Calculated properties

With ωB97X-D3(BJ), we obtain for gaseous PtF6⁺ (quartet, cation of: platinum hexafluoride) a Pt(center)–F(ligand) distance of 1.811 Å, a narrowest F–Pt–F angle of 90 deg and a θ_max(F–Pt–F) of 180 deg.
With ωB97X-D3(BJ), we obtain for the gas-phase ligand exchange PtF6 + AlH3 → PtHF5 + AlH2F a reacting Pt-F bond length in reactant 1 of 1.82 Å, a Mayer bond order of the first reactant's reacting platinum–fluorine bond of 0.93, a net charge on the Pt atom in reactant 1 by Hirshfeld partitioning of 1.05 e, a separation between the Al and H atoms of the second reactant's reacting bond of 1.59 Å, an Al-H Mayer BO (reacting bond, reactant 2) of 0.95 and a Hirshfeld charge of the aluminum atom in the second reactant of 0.49 e.